With r²SCAN, we obtain for Y diffusing by the vacancy mechanism in Ti₂CN in I4₁/amd, #141 (ordered compound, not a random alloy, X_Ti–V_Ti pair (X = migrating atom)) a Bader charge of Y (in the lowest state) of 1.80 e, a magnetic moment of Y (in the lowest state) of 0 μB, a relaxation volume (in the lowest state) of 8.8 Å³, a shortest Y-N distance (in the lowest state) of 2.21 Å and a shortest Y-C distance (in the lowest state) of 2.25 Å.